Calculated properties

ScGa (Cmcm), (100) surface, 15.8 Å film; HSE06; work function Φ: 3.80 eV
ordered CoIn₀.₂Al₀.₈ (P4/mmm), (110) face, slab thickness = 6.0 Å; PBEsol; work function Φ: 4.80 eV
ThIrSi₃ (I4mm), (100) face, slab thickness = 8.5 Å; PBEsol; work function Φ: 4.12 eV
Au₅Ag₂ (C2/c), (110) face, slab thickness = 9.3 Å; r2SCAN; work function Φ: 4.96 eV